Calculated properties

Within r²SCAN, Ac2Ge3O9 (space group I23) is found to have a formation energy of -2.53 eV/atom.

SrGe6 (space group R-3m) was studied in r2SCAN+rVV10, where its formation energy equals -0.21 eV/atom.

Within r2SCAN+rVV10, α-aluminum orthoarsenate is found to have a formation energy of -2.21 eV/atom. As measured, it has a formation enthalpy of -1431.1 kJ/mol (298.15 K).

Within r²SCAN, AlTi2N3 (space group P3m1) is found to have a formation energy of -1.81 eV/atom.